Calculated properties

Task: estimate the DFT (r2SCAN) result for a (112)-oriented ordered Zr0.5Ti0.5CrGe surface (P2_1/m).
Answer: work function 4.24 eV

Q: What does r2SCAN+U+rVV10 give for Fe3Si4O12 (P-1)?
A: The rigidity modulus is 35.7 GPa and the modulus of elasticity is 92.3 GPa.